Compound; Space group; Case; Theory; Calculated band gap Eg [eV]; experimental value
InGa2AlAs4; Pmm2; +0.8% isotropic strain within the (001) plane; LDA; 0.2; -
rock-salt AgCl; Fm-3m; -0.8% uniaxial strain along [111]; RS-DDH; 2.9; unstrained AgCl (Fm-3m): band gap = 3.2 eV (298 K)